Simulation summary

According to r2SCAN molecular dynamics, the recoil ejection of SiF from the surface of Si(100)-(2×1), with one H on each dimer atom, then modified (H replaced by F: 3.4 per nm²) (kick along the outward normal to the group SiF as a whole, which has 3 Si-Si bonds to the surface and whose Si lies 1.51 Å below the highest atom, 1.18 nm² cell at 0 K, one trajectory after a recoil of 8.689 eV) has a gain in potential energy (at 101.8 fs) of 6.68 eV, a gain in potential energy (at 128.8 fs) of 6.85 eV and a gain in potential energy (at 160.3 fs) of 6.86 eV.

At the r2SCAN molecular dynamics level, one impact of a neutral 25 eV He atom on bare W(100) (incident along the normal, on a line that passes 0.77 Å from W at the top and 1.23 Å from W 1.5 Å below the top, slab at 0 K, depths below the host's highest atom, negative above it) (remark: one trajectory, not a mean) shows a gain in potential energy (at 12.6 fs) of 4.04 eV, a gain in potential energy (at 14.6 fs) of 3.60 eV, a gain in potential energy (at 18.5 fs) of 22.54 eV, a gain in potential energy (at 20.1 fs) of 8.98 eV, a gain in potential energy (at 27.5 fs) of 5.37 eV and a gain in potential energy (at 31.7 fs) of 0.90 eV.